DFT results

[DFT-r2SCAN] a-InGaO (In:Ga = 1:5), O atom (bonded to 3 Ga; 3.11 Å from the defect) at interstitial H (charge -1; as a hydroxyl; nearest metals Ga at 2.3 Å, Ga at 2.5 Å, Ga at 2.6 Å, Ga at 2.7 Å and Ga at 2.9 Å) (remark: such values missed their lab check; a learned potential made the glass; metals trap two of the electrons, and in HSE06 such forms are almost never as stable as charge +1; includes a lasting rearrangement of the glass): quadrupole coupling C_Q of ¹⁷O = 5.98 MHz, field-gradient asymmetry η = 0.29
[LAK on r2SCAN geometries] non-crystalline In–Ga–Zn oxide with [In]:[Ga]:[Zn] = 1:1:4, O atom (bonded to 1 Ga and 2 Zn; 3.19 Å from the defect) at an O vacancy (charge 0; the missing O was bonded to 2 In and 2 Zn; nearest metals In at 1.5 Å, Zn at 1.8 Å, Zn at 2.2 Å, Ga at 3.0 Å and In at 3.1 Å) (remark: such values missed their lab check; a learned potential made the glass): quadrupole coupling C_Q of ¹⁷O = 3.71 MHz
[LAK on r2SCAN geometries] a-InZnO (In:Zn = 1:5), O atom (bonded to 2 In and 2 Zn; 3.91 Å from the defect) at interstitial H (charge -1; as a hydroxyl; nearest metals Zn at 2.4 Å, Zn at 2.5 Å, Zn at 2.7 Å, Zn at 2.8 Å and In at 2.8 Å) (remark: such values missed their lab check; a learned potential made the glass; it may ionize in a larger cell; metals trap two of the electrons, and in HSE06 such forms are almost never as stable as charge +1; includes a lasting rearrangement of the glass): quadrupole coupling C_Q of ¹⁷O = 2.14 MHz
[HSE06 on r2SCAN geometries] a-GaZnO (Ga:Zn = 1:5), O atom (bonded to 1 Ga and 3 Zn; 3.56 Å from the defect) at interstitial H (charge -1; as a hydroxyl; nearest metals Zn at 2.4 Å, Ga at 2.4 Å, Zn at 2.5 Å, Zn at 2.7 Å and Zn at 2.7 Å) (remark: such values missed their lab check; a learned potential made the glass; metals trap two of the electrons, and in HSE06 such forms are almost never as stable as charge +1; includes a lasting rearrangement of the glass): quadrupole coupling C_Q of ¹⁷O = 3.37 MHz
[HSE06 on r2SCAN geometries] non-crystalline In–Ga–Zn oxide with [In]:[Ga]:[Zn] = 4:1:1, O atom (bonded to 3 In and 1 Zn; 2.95 Å from the defect) at an O vacancy holding one H (charge -1; as H on metal; the missing O was bonded to 1 In and 2 Ga; nearest metals Ga at 1.6 Å, In at 1.7 Å, Ga at 2.1 Å, In at 3.5 Å and In at 3.6 Å) (remark: such values missed their lab check; a learned potential made the glass; it may ionize in a larger cell; metals trap two of the electrons, and in HSE06 such forms are almost never as stable as charge +1): quadrupole coupling C_Q of ¹⁷O = 2.86 MHz
[DFT-r2SCAN] amorphous In-Ga-Zn oxide (In:Ga:Zn = 3:1:2), O atom (bonded to 2 In and 1 Ga; 3.32 Å from the defect) at an O vacancy (charge 0; the missing O was bonded to 2 In, 1 Ga and 1 Zn; nearest metals In at 1.7 Å, Ga at 1.8 Å, In at 2.7 Å, Zn at 2.7 Å and Ga at 3.6 Å) (remark: such values missed their lab check; a learned potential made the glass): quadrupole coupling C_Q of ¹⁷O = 4.35 MHz, field-gradient asymmetry η = 0.23
[DFT-r2SCAN] a-GaZnO (Ga:Zn = 5:1), O atom (bonded to 4 Ga; 3.18 Å from the defect) at an O vacancy (charge 0; the missing O was bonded to 3 Ga and 1 Zn; nearest metals Ga at 1.6 Å, Ga at 1.8 Å, Ga at 2.1 Å, Zn at 2.7 Å and Ga at 3.5 Å) (remark: such values missed their lab check; a learned potential made the glass): quadrupole coupling C_Q of ¹⁷O = 1.09 MHz, field-gradient asymmetry η = 0.67
[HSE06 on r2SCAN geometries] reduced-density amorphous InGaZnO₄ (ρ = 5.24 g cm⁻³), O atom (bonded to 4 In; 3.55 Å from the defect) at an O vacancy with one H 4.2 Å away (charge -1; as H on metal; the missing O was bonded to 2 In and 1 Zn; the metals nearest to the vacant site are In at 1.6 Å, In at 1.8 Å, Zn at 2.2 Å, Zn at 2.6 Å and In at 3.4 Å) (remark: such values missed their lab check; a learned potential made the glass; metals trap two of the electrons, and in HSE06 such forms are almost never as stable as charge +1): quadrupole coupling C_Q of ¹⁷O = 2.64 MHz
[LAK on r2SCAN geometries] non-crystalline In–Ga–Zn oxide with [In]:[Ga]:[Zn] = 2:3:1, O atom (bonded to 1 In, 1 Ga and 1 Zn; to 2 In, 1 Ga and 1 Zn without the defect; 2.61 Å from the defect) at interstitial H (charge -1; as a hydroxyl; nearest metals Zn at 2.4 Å, In at 2.5 Å, In at 2.5 Å, Ga at 2.7 Å and Ga at 2.7 Å) (remark: such values missed their lab check; a learned potential made the glass; metals trap two of the electrons, and in HSE06 such forms are almost never as stable as charge +1): quadrupole coupling C_Q of ¹⁷O = 4.29 MHz
[LAK on r2SCAN geometries] a-InGaO (In:Ga = 1:2), O atom (bonded to 1 In and 3 Ga at 1.95 to 2.24 Å), quenched structure 6, no defects (remark: such values missed their lab check; a learned potential made the glass): quadrupole coupling C_Q of ¹⁷O = -2.29 MHz
[HSE06 on r2SCAN geometries] amorphous Ga-Zn oxide (Ga:Zn = 1:1), O atom (bonded to 1 Ga and 2 Zn; 3.96 Å from the defect) at an O vacancy holding one H (charge +1; as H on metal; the missing O was bonded to 2 Ga and 1 Zn; nearest metals Ga at 1.8 Å, Ga at 2.7 Å, Zn at 3.0 Å, Zn at 3.5 Å and Ga at 3.6 Å) (remark: such values missed their lab check; a learned potential made the glass): quadrupole coupling C_Q of ¹⁷O = 5.57 MHz
[LAK on r2SCAN geometries] a-GaZnO (Ga:Zn = 1:2), O atom (bonded to 4 Zn; 2.83 Å from the defect) at an O vacancy holding one H (charge -1; as H on metal; the missing O was bonded to 1 Ga and 3 Zn; nearest metals Zn at 1.8 Å, Zn at 1.9 Å, Ga at 2.3 Å, Zn at 2.4 Å and Zn at 3.3 Å) (remark: such values missed their lab check; a learned potential made the glass; metals trap two of the electrons, and in HSE06 such forms are almost never as stable as charge +1; includes a lasting rearrangement of the glass): quadrupole coupling C_Q of ¹⁷O = -1.49 MHz
[DFT-r2SCAN] non-crystalline In–Ga–Zn oxide with [In]:[Ga]:[Zn] = 3:1:1, O atom (bonded to 1 In, 1 Ga and 1 Zn; to 2 In, 1 Ga and 1 Zn without the defect; 2.64 Å from the defect) at an O vacancy holding two H (charge 0; as two H on metals; the missing O was bonded to 2 In and 1 Ga; nearest metals In at 1.8 Å, Ga at 2.0 Å, In at 2.9 Å, Zn at 3.1 Å and In at 3.3 Å) (remark: such values missed their lab check; a learned potential made the glass; includes a lasting rearrangement of the glass): quadrupole coupling C_Q of ¹⁷O = 5.39 MHz, field-gradient asymmetry η = 0.24
[HSE06 on r2SCAN geometries] amorphous In-Ga oxide (In:Ga = 1:1), O atom (bonded to 1 In and 2 Ga; 3.61 Å from the defect) at an O vacancy holding one H (charge +1; as H on metal; the missing O was bonded to 1 In and 2 Ga; nearest metals Ga at 1.9 Å, In at 2.2 Å, Ga at 2.4 Å, Ga at 2.9 Å and Ga at 3.5 Å) (remark: such values missed their lab check; a learned potential made the glass): quadrupole coupling C_Q of ¹⁷O = 5.25 MHz
[DFT-r2SCAN] a-InZnO (In:Zn = 1:3), O atom (bonded to 4 Zn; 3.17 Å from the defect) at interstitial H (charge -1; as H on metal; nearest metals Zn at 1.7 Å, Zn at 1.8 Å, Zn at 2.4 Å, Zn at 3.0 Å and Zn at 3.3 Å) (remark: such values missed their lab check; a learned potential made the glass; it may ionize in a larger cell; usually not the lowest form at this charge; the sign means little, as η is near 1): quadrupole coupling C_Q of ¹⁷O = -2.18 MHz, field-gradient asymmetry η = 0.91
[HSE06 on r2SCAN geometries] non-crystalline In–Ga–Zn oxide with [In]:[Ga]:[Zn] = 2:1:3, O atom (bonded to 1 In and 2 Zn; to 2 In and 2 Zn without the defect; 3.00 Å from the defect) at an O vacancy holding one H (charge +1; as H on metal; the missing O was bonded to 1 Ga and 3 Zn; nearest metals Zn at 1.8 Å, Zn at 2.0 Å, Zn at 2.3 Å, Ga at 2.9 Å and Zn at 3.4 Å) (remark: such values missed their lab check; a learned potential made the glass): quadrupole coupling C_Q of ¹⁷O = 2.97 MHz